Computed values

- orthorhombic Li2TeO4 (Imma, no. 74): HSE06 calculated direct band gap 3.89 eV
- cubic Cs2LaInI6 (Fm-3m, no. 225): HSEsol calculated direct band gap 2.90 eV, ρ 4.06 g/cm³, formation energy ΔE_cp relative to the most competing phases 58 meV atom⁻¹
- cubic LuY3 (Pm-3m, no. 221): r²SCAN magnetic moment per atom 0.00 μB/atom
- Li2PbF6 (P-31m): r²SCAN magnetic moment per atom 0.00 μB/atom
- Na3Cu2Te3 (C2/m): HSE06 calculated direct band gap 1.51 eV
- tetragonal LuOI (P4/nmm, no. 129): r²SCAN ρ 7.46 g/cm³, formation energy ΔE_cp relative to the most competing phases 8 meV atom⁻¹, cohesive energy 5.72 eV per atom
- orthorhombic SrMgZn (Pnma, no. 62): PBE magnetic moment per atom 0.00 μB/atom
- rhombohedral LiGdS2 (R-3m, no. 166): PBE magnetic moment per atom 0.00 μB/atom